LDA run on ZrPtGe (space group F-43m) finished: lowest ω_opt(Γ) (< 0 if imaginary) = 180.8 cm⁻¹, mean electronic dielectric constant ε∞ = 17.15, long-wavelength refractive index n∞ averaged over polarisation directions = 4.141, ne − no = 0.000
PBE run on Fe3Mn (space group Pm-3m, No. 221) (remark: doubtful) finished: lowest ω_opt(Γ) (< 0 if imaginary) = 153.5 cm⁻¹
PBE run on K4SbTaO6 (space group P3, No. 143), -4.5% [0001] uniaxial strain finished: lowest ω_opt(Γ) (< 0 if imaginary) = 59.92 cm⁻¹
SevenNet-0 (machine-learned potential) run on PtRuGeSi (space group Pmn2_1, No. 31) finished: lowest ω_opt(Γ) (< 0 if imaginary) = 56.80 cm⁻¹
MACE-MPA-0 (machine-learned potential) run on BAlSb2 (space group P-4m2, No. 115), -1.2% [110] uniaxial strain finished: lowest ω_opt(Γ) (< 0 if imaginary) = 80.78 cm⁻¹
PBEsol run on ZnAu (space group P6_3/mmc, No. 194) finished: lowest ω_opt(Γ) (< 0 if imaginary) = 82.33 cm⁻¹
SevenNet-l3i5 (machine-learned potential) run on NbGaC2 (space group P6_3mc, No. 186), lattice fixed to that of GaVC2 finished: lowest ω_opt(Γ) (< 0 if imaginary) = 38.28 cm⁻¹
r2SCAN run on Pt2RbCs3Cl12 (space group P-4m2, No. 115) finished: lowest ω_opt(Γ) (< 0 if imaginary) = 38.92 cm⁻¹, mean electronic dielectric constant ε∞ = 3.021, long-wavelength refractive index n∞ averaged over polarisation directions = 1.738
PET-OMat-S+D3(BJ) (machine-learned potential) run on ScCuTe2 (space group P3m1), -2% uniaxial strain along [11-20] finished: lowest ω_opt(Γ) (< 0 if imaginary) = 70.12 cm⁻¹
EAM (force field) run on WMo (space group Cmme), +2% biaxial strain in the (010) plane finished: lowest ω_opt(Γ) (< 0 if imaginary) = 92.81 cm⁻¹
SevenNet-0 (machine-learned potential) run on Ga5MgP4 (space group R3m, No. 160) finished: lowest ω_opt(Γ) (< 0 if imaginary) = 26.59 cm⁻¹
PET-OMat-S (machine-learned potential) run on Co3Ni5Ge2Si2 (space group P3m1) finished: lowest ω_opt(Γ) (< 0 if imaginary) = 66.80 cm⁻¹